C12H9BrClN3O3 (Cc) was studied in r2SCAN+rVV10, where its electron mass (at 7° from the normal to the bc plane) equals 8.0 m_e and its electron mass (at 7° from c) equals 16 m_e.